DFT results

According to r2SCAN+rVV10, the reaction O-SnBr3* + H2O → O-SnBr2(OH)* + HBr (co-reactant's ligand exchange; following O-H* + SnBr4 → O-SnBr3* + HBr; the grafted Sn is bonded to one O and one OH of the surface) on wurtzite-phase ZnO(0001) ALD starting surface with 5.6 bridging hydroxyls (OH) per nm² (1.08 nm² cell) (remark: the polar slab has an unscreened field; the reference surface relaxed to a lower form) has a zero-point correction to the adsorption energy before reaction of 0.14 eV.